First-principles data

We ran DFT-LDA on rhombohedral graphite (C) (space group R-3m) (started as R-3m (form 1)) and found that its bulk modulus is 161 GPa. Experiment gives C (diamond, Fd-3m) a bulk modulus of 442 GPa (isothermal). We ran PET-MAD-S 1.6 (machine-learned potential) on L12 Cu3Al (space group Pm-3m) and found that its bulk modulus is 128 GPa.